Computed values

Compound; System; Functional; Remark; Quadrupole coupling C_Q of ¹⁷O [MHz]
amorphous mixed oxide of indium, gallium and zinc in the atomic proportions 2:1:2; "O atom (bonded to 2 In and 1 Zn; 2.85 Å from the defect) at an O vacancy holding one H (charge -1; as H on metal; the missing O was bonded to 3 In and 1 Zn; nearest metals In at 1.8 Å, In at 2.2 Å, Zn at 2.2 Å, In at 2.3 Å and Zn at 3.7 Å)"; HSE06 on r²SCAN geometries; "such values missed their lab check; a learned potential made the glass; it may ionize in a larger cell; metals trap two of the electrons, and in HSE06 such forms are almost never as stable as charge +1"; 6.24
amorphous mixed oxide of indium, gallium and zinc in the atomic proportions 1:3:2; O atom (bonded to 1 In, 2 Ga and 1 Zn at 1.86 to 2.45 Å), defect-free quenched configuration #8; HSE06 on r²SCAN geometries; "such values missed their lab check; a learned potential made the glass; the sign means little, as η is near 1"; -2.18